Simulation summary

rev-vdW-DF2//r2SCAN+rVV10 predicts that the reaction OH* + pyrrole → NC4H4* + H2O on a-Al2O3 slab with 7.2 surface OH per nm² (1.11 nm² surface unit cell) (remark: r2SCAN+rVV10 missed its lab check on barriers; one patch of a glass that a learned potential made; other bonds change too; the slab has a lower form) has a transition-state energy (relative to the separated reactants) of 0.17 eV. PBE0-D3(BJ)/SMD//B3LYP-D4 with no outer waters predicts that [Fe(C2H7NO)(H2O)5]³⁺(aq) + C2H7NO(aq) ⇌ [Fe(C2H8NO)2(OH)2(H2O)2]³⁺(aq) + H2O (ligand, in any protonation state: ethanolamine) (remark: the same calculation in ωB97M-V/SMD missed its lab check; the method's mean absolute error on like measurements is 8.8 log units) has a log10 of the binding constant at 25 °C of 9.1. HSE06 on r2SCAN+rVV10 geometries predicts that wurtzite AlN containing 25 at.% lutetium relative to total cations (zero stress, single Al36Lu12N48 SQS, homogeneous polarization switching via the nonpolar h-BN-like phase) (remark: not checked against measurements) has a switching barrier of 195.3 meV per formula unit. r2SCAN+rVV10 predicts that a free-standing (100) film of 6 cation layers cut from antipolar orthorhombic (Pbca) ZrO2 (indexed on a 10.1 × 5.3 × 5.1 Å cell, 2×1 cell, bare) (remark: not checked against measurements) has a mean bond length in cation layer 1 (counted from the surface, mean of both faces) of 2.078 Å, a mean bond length in cation layer 2 (counted from the surface, mean of both faces) of 2.141 Å and a mean bond length in cation layer 3 (counted from the surface, mean of both faces) of 2.150 Å.